DFT results

| Compound | Symmetry | System | Method | Remark | Result |
|---|---|---|---|---|---|
| bare Cu(111) surface against an AlN(0001) surface with mixed NH2/NH3 termination, three NH2 for every NH3 on the top Al atoms | - | initial uptake of Hf(NO3)4 with no inhibitor, precursor at 10 Pa | transition-state theory on rev-vdW-DF2//r²SCAN+rVV10 (no better than guessing on published processes) | this method missed its lab check on sticking probabilities; first steps on ideal surfaces, not a film's selectivity; this approach missed its lab check on selectivity; uptake on AlN may be too high; uptake on Cu(111) may be too high | lg of the substrate-to-substrate uptake rate ratio, Cu(111) divided by AlN, T = 150 °C 20.9; lg of the substrate-to-substrate uptake rate ratio, Cu(111) divided by AlN, T = 250 °C 18.1; lg of the substrate-to-substrate uptake rate ratio, Cu(111) divided by AlN, T = 350 °C 16.2 |
| the reaction SiH3CH3* → CH3* + SiH3* on Si-terminated ZrSi2(021) (axes c < a < b) | - | - | rev-vdW-DF2 | - | length of the breaking C-Si bond in the transition state 2.24 angstrom; ν_imag of the transition state (magnitude, slab frozen) 179 cm^-1; q_ads(TS), net Bader charge -0.45 e; E_ZPE(TS) − E_ZPE(IS) -0.04 eV |
| adsorption system of HfBr4 on hydroxylated ZrO2(-111) (monoclinic phase), 4.5 bridging OH nm^-2 | - | coverage 0.75 per nm², intact | r²SCAN+rVV10 | a bond of the surface opens | slab deformation energy 1.91 eV; adsorbate preparation energy 1.98 eV; interaction energy of the deformed adsorbate and surface -7.30 eV; non-local dispersion part of the adsorption energy -0.66 eV; adsorption ΔZPE 0.02 eV; highest harmonic ν̃ of the adsorbate 229 cm^-1 |
| α-cristobalite SiO2(101) with 4.9 single silanols per nm² | - | etch step (*O)3SiH + H2O(g) → (*O)2SiH(OH) + *OH (H2O breaking the Si-O back bond), 1.63 nm² cell | r²SCAN+rVV10 | - | new silicon–oxygen bond length in the product 1.64 angstrom; new oxygen–hydrogen bond length in the product 0.97 angstrom |
| amorphous InGaZnO4 of low density (5.24 g/cm³) | - | O atom (bonded to 1 In, 1 Ga and 1 Zn; 3.62 Å from the defect) at an O vacancy holding two H (charge 0; as two H on metals; the missing O was bonded to 2 In and 2 Zn; nearest metals Zn at 2.1 Å, In at 2.2 Å, Zn at 2.6 Å, In at 3.2 Å and Ga at 3.4 Å) | LAK on r²SCAN geometries | such values missed their lab check; a learned potential made the glass; includes a lasting rearrangement of the glass | ¹⁷O quadrupolar coupling constant C_Q 5.36 MHz |
| an isolated pair of neutral Zr and Lu atoms | - | lowest electronic state found, head-on collision, by centre-of-mass energy | scalar-relativistic PBE0 | not checked against measurements | r_min(E = 1 eV) 1.970 angstrom; r_min(E = 3 eV) 1.854 angstrom; r_min(E = 10 eV) 1.658 angstrom; r_min(E = 30 eV) 1.432 angstrom; r_min(E = 100 eV) 1.164 angstrom; r_min(E = 300 eV) 0.930 angstrom |
| reaction H2* → 2 H* on Ru(0001) precovered with 2.5 chd per nm² | - | 1.59 nm² cell, chd: 1,3-cyclohexadiene | rev-vdW-DF2 | - | dTS(H–H) of the breaking bond 1.05 angstrom; ν_imag of the transition state (magnitude, slab frozen) 384 cm^-1; q_ads(TS), net Bader charge -0.11 e |
| HF + Ti(OH)3(OSi(OH)3) → Si(OH)4 + TiF(OH)3 (in water) | - | undissociated molecules at 1 mol/L in pure water, no explicit solvent | DLPNO-CCSD(T)/CBS//B3LYP-D4 plus ωB97M-V/SMD solvation | checked against only a few measurements; the continuum hydrates HF too weakly | ΔG_rxn at 25 °C -35.7 kJ mol⁻¹ |
| elementary step cyclo[CCCHCHCH]_ads → CCHCHCHC_ads at the Al/Ni-terminated NiAl(110) surface | - | - | rev-vdW-DF2 | this method missed its lab check | Ea from the adsorbed reactant 0.70 eV |
| reactant complex (RC) for the ligand-exchange reaction WCl5 + SiH(CH3)3 → WHCl4 + SiCl(CH3)3 in the gas phase | - | doublet | PW6B95-D3(BJ)//ωB97X-D3(BJ) | not checked against measurements; strong spin-orbit coupling is left out | enthalpy at 298 K with respect to the infinitely separated reactants -48.0 kJ mol⁻¹ |
| Me-amd* + H2O2* → HMe-amd* + OOH* on the Cu(111) surface | - | HMe-amd: N,N'-dimethylacetamidine, Me-amd: N,N'-dimethylacetamidinate | optB88-vdW//rev-vdW-DF2 | the same calculation in rev-vdW-DF2 missed its lab check; a lower minimum lies just before the saddle; the top lies below the separated reactants or products | activation energy Ea (reference: reactants adsorbed separately) -0.08 eV |
| PH(O)(OCH2CH3)-OCH2CH3 dissolved in water | - | before any attack on the bond shown by the dash | ωB97M-V/SMD//B3LYP-D4 | - | P-O Wiberg bond order (bond to the leaving group) 0.76; IAO charge on the central P atom 1.97 e; leaving O atom charge (IAO) -0.73 e; highest occupied orbital eigenvalue εH -11.055 eV; lowest unoccupied MO energy (orbital may be spatially diffuse) 1.155 eV |
| gaseous AlClI | - | name: chloroiodoaluminium | ωB97X-D3(BJ) | - | zero-point vibrational energy (ZPVE) 0.062 eV |
| RuCp2 adsorbed on Al-terminated RuAl(100) | - | - | rev-vdW-DF2 | - | adsorption zero-point energy difference, adsorbed minus free state 0.01 eV; Bader net charge Q_ads -0.08 e; ΔΦ (after minus before adsorption) at one adsorbate per 1.61 nm² -0.31 eV; highest unscaled harmonic adsorbate frequency ω_max 3156 cm^-1 |
| WSe2/In2S3 heterobilayer with polar α-In2Se3-type In2S3 | - | 2×2 on √3×√3 cells, rotated by 30°, the polar layer strained to fit, the polar layer's dipole towards WSe2, which lies on its fourfold side | rev-vdW-DF2 | not checked against measurements | interlayer binding energy per unit area 15.34 meV/Å²; vertical distance between the nearest atomic planes of adjacent layers 3.380 angstrom |
| aqueous conversion of [SiO(C2H2O3)(OH)2]²⁻ (tetrahedral, singlet, ligand bound by 1 alcohol O) to [Si(C2H2O3)(OH)4]²⁻ (trigonal bipyramidal, singlet, ligand bound by 1 alcohol O) | - | balanced by liquid water; ligand, in any protonation state: glycolate | ωB97M-V/SMD//B3LYP-D4 with no outer waters | not checked against measurements | change in standard Gibbs free energy at 25 °C 12.0 kJ mol⁻¹ |
| diamond (carbon) | - | W substitutional (W_C), charge +1, 1 unpaired electron | r2SCAN | rough, as its electronic state depends on the k-points | off-center displacement of W 0.02 angstrom |
| amorphous HfO2 with 6.7×10¹⁴ OH/cm² | - | reaction O-H* + Ru(C6H6)(chd) → O-Ru(C6H6)(chd·H)* (Ru(C6H6)(chd) = (benzene)(1,3-cyclohexadiene)ruthenium), 1.19 nm² cell | optB88-vdW//r²SCAN+rVV10 | r2SCAN+rVV10 missed its lab check on barriers; a lower path may exist; one patch of a glass that a learned potential made | ΔE‡ (from the adsorbed state) 1.14 eV; transition-state level, with the zero of energy at the separated reactants -0.20 eV |
| β-Si3N4 | P63/m | Ta on Si's site, charge 0, spin 1/2, about Cs symmetry, nucleus: Ta with 5 N at 1.94 to 2.73 Å, part of the defect and with the most spin | PBEsol on HSE06 geometries | - | Voronoi atomic spin population ρ 0.550 electrons |
| InSb (indium monoantimonide) | - | Al interstitial (Al_i), with the pure elements as reservoirs | r²SCAN+rVV10 with HSE06 band edges | an unsure finite-size correction; a lower state may be missing; not checked against measurements | defect formation energy at mid-gap 1.54 eV; favoured charge state with the Fermi energy at the middle of the band gap 1 e |
| Ga2S3 monolayer (α-In2Se3 prototype) | - | at -1% biaxial strain, uniform polarization reversal at fixed lattice, at the transition state | r²SCAN+rVV10 | not checked against measurements | shortest Ga–S bond length for 6-coordinate Ga 2.21 angstrom; maximum Ga–S bond length for Ga with coordination number 6 3.42 angstrom; shortest Ga–S bond length for 5-coordinate Ga 2.21 angstrom; maximum Ga–S bond length for Ga with coordination number 5 3.19 angstrom |
| polar orthorhombic (Pca21) HfO2 with La on 6.25% of the cation sites and Nb on 6.25% of the cation sites | - | (001) film at 0% biaxial strain, one quasi-random Hf28La2Nb2O64 cell | r²SCAN+rVV10 | not checked against measurements | lattice parameter a 5.257 angstrom; unit-cell parameter b 5.058 angstrom; lattice parameter c 5.081 angstrom |
| isolated TiO2(101) slab of 3 cation layers cleaved from bulk anatase (I41/amd) | - | bare | r²SCAN+rVV10 | not checked against measurements | effective coordination number (ECoN) of cation layer 1, counted from the surface (average of the two surfaces) 5.1; effective coordination number (ECoN) of cation layer 2, counted from the surface (average of the two surfaces) 5.9 |
| gas-phase DI channel e⁻ + TiFCl2 → 2e⁻ + TiFCl⁺ + Cl | - | - | CCSD(T)//ωB97X-D3(BJ) | not checked against measurements | thermochemical threshold Eth(0 K) 12.75 eV |
| anion dissociation (InClI2⁻ → InClI + I⁻, gas phase) | - | - | ωB97M-V//ωB97X-D3(BJ) | not checked against measurements | reaction energy for dissociation at 0 K 2.04 eV |
| slab model of the orthorhombic Pca21 Hf0.5Zr0.5O2 (101) surface (free-standing, 8 cation layers) | - | polar axis c, Hf and Zr in alternate planes, 1×2 cell, with 1 × (OH⁻ added on the positive face and H⁺ added on the negative face) per 74 Å² cell | r²SCAN+rVV10 | not checked against measurements; includes the effect of the field from its faces' net charge | surface excess energy per unit area relative to the parent crystal and gaseous H2O at 0 K, averaged over both sides 1.799 J/m^2; excess energy over the bulk monoclinic (P21/c) polymorph and free H2O molecules at 0 K 555.3 meV per cation; H2O uptake energy of the bare film, normalised to the number of charge pairs placed on its faces (negative if favourable) -3.749 eV |
| one W atom on free-standing pristine graphene sheet under 4% biaxial tension | - | - | rev-vdW-DF2 on r²SCAN+rVV10 geometries | the same calculation in r2SCAN+rVV10 missed its lab check | E_sheet + E_free atom − E_sheet+atom at the most stable site 0.95 eV; transition-state energy for penetration relative to the free atom 2.24 eV |
| non-crystalline HfAl2O5 | - | reaction Hf-O + HF → Hf-F + H-O of one molecule with one Hf-O bond, at one 2.07 Å bond picked for a low product, with the attacked Hf bonded to 7 O, and the leaving O to 2 Al and 1 Hf at angles of 103° and 104° to the bond, in the product | r²SCAN+rVV10 | a learned potential made the glass; other bonds change too; the molecule splits at another bond first; the attacked bond doesn't fully break | interatomic distance from the attacked Hf center to the leaving-group O 2.10 angstrom; distance from the molecule-derived F to the attacked Hf site 1.96 angstrom; separation between the incoming molecule's F and the transferred H 3.20 angstrom; separation between the departing oxygen and the hydrogen being transferred 0.99 angstrom |
| otherwise H-terminated Si(001)-2×1 | - | band of the antisymmetric C-H stretch of CH3 bonded to Ge (2 modes per cell) at the reacting site after the step SiH3CH3(g) → SiH3* + CH3* (at the two atoms of one dimer (bare Ge and bare Ge)), 2.4 nm² cell | r²SCAN+rVV10 | the product may have lower forms | intensity-weighted band centre (harmonic) 3127 cm^-1; anharmonic frequency (Morse estimate) 2998 cm^-1; harmonic wavenumber after deuteration (H → D) 2316 cm^-1 |
| Ni(dmap)2 + H → Ni(CH3N(CH2)CH2CH(CH3)O)(dmap) + H2 abstraction channel in the gas phase | - | dmap: 1-dimethylamino-2-propoxide | transition-state theory with Eckart tunneling on ωB97M-V//ωB97X-D3(BJ) | not checked against measurements; spin-contaminated | log10 of the per-collision reaction probability at 100 °C in the high-pressure limit -6.0; log10 of the per-collision reaction probability at 200 °C in the high-pressure limit -5.3; log10 of the per-collision reaction probability at 300 °C in the high-pressure limit -4.7; log10 of the per-collision reaction probability at 400 °C in the high-pressure limit -4.3 |
| a free-standing (101) film of 6 cation layers cut from tetragonal (P42/nmc) HfO2 | - | indexed on a 3.6 × 3.6 × 5.2 Å cell, bare, doped with 1 Ti for Hf per 45 Å² cell, dopants in the middle layers | r²SCAN+rVV10 | not checked against measurements; the k-mesh can miss a band edge | mean ionization potential (IP) of the top and bottom surfaces 7.12 eV; χ (mean of both faces) 3.75 eV; theoretical Eg (counting any surface states) 3.38 eV |
| oxidation of the Si–Si bond in the silicon cluster model SiH2(OH)–SiH2OH by aqueous peracetic acid | - | 3 further explicit waters, etchant at 1 mol/L, multistep oxidation | ωB97M-V/SMD//B3LYP-D4 | this method missed its lab check | G_rel of the reactant complex (RC) at 25 °C, with the infinitely separated reactants set to zero 20.5 kJ mol⁻¹; free energy of activation from the separated reactants to the first transition state at 25 °C (Si–O bond formation with 2 hydrogen transfers) 63.6 kJ mol⁻¹; free energy of the adduct intermediate relative to the isolated reactants at 25 °C 60.0 kJ mol⁻¹; ΔG(isolated reactants → TS2) at 25 °C (Si-O forms while Si-Si and O-O break in TS2) 73.5 kJ mol⁻¹; relative free energy of the product complex (PC) at 25 °C, with the sum of the isolated reactants set to zero -562.5 kJ mol⁻¹ |